Simulation summary

| crystal | symmetry | case | functional | remark | result |
|---|---|---|---|---|---|
| Hg2Zn2S3Se | Cm, no. 8 | (010) face, thickness t = 8.0 Å | WC | doubtful: it includes the strain energy of another functional's geometry | surface energy 0.36 J/m2 |
| Y2Zn6Ge3 | P-62m | (10-10) surface, 12.9 Å film | GGA-PBEsol | - | surface energy 1.18 J/m2 |
| Ag7Al3 | Pmm2, no. 25 | (110) face, thickness t = 7.1 Å | PET-MAD-S 1.6 (machine-learned potential) | - | surface energy 0.83 J/m2 |
| PdAu2Al6 | Immm | - | GGA-PBEsol | - | mean atomic volume 17.7 A^3/atom |